Computed values

Task: estimate the GGA-PBEsol result for La3MnSb5 (P63/mcm, hexagonal) (at the lattice parameters of La3TiSb5).
Answer: magnetic moment 0.37 μ_B/atom

Q: What does r²SCAN give for CrHgO2 (R-3m, rhombohedral)?
A: The magnetic moment is 0.62 μ_B/atom.